Computed values

| crystal | case | method | remark | X-ray absorption cross-section σ at O K-edge peak 1 of 2 [Mb] | X-ray absorption cross-section σ at the 2nd of 2 O K-edge peaks [Mb] |
|---|---|---|---|---|---|
| reduced-density amorphous InGaZnO$_{4}$ (ρ = 4.75 g cm⁻³) | O atom (of a hydroxyl; neighbours Zn at 2.03 Å (which has 4 O), Zn at 2.09 Å (4 O), In at 2.15 Å (5 O); H at 0.980 Å; 0.98 Å from the defect) at interstitial H (charge +1; as a hydroxyl; nearest metals Zn at 2.4 Å, In at 2.5 Å, Zn at 2.8 Å, Zn at 2.9 Å and Ga at 3.2 Å), 1 eV broadening, energy scale calibrated to ZnO's measured peak | LAK with a full core hole on r2SCAN geometries | not checked against measurements; a learned potential made the glass; includes a lasting rearrangement of the glass | 0.96 | 1.28 |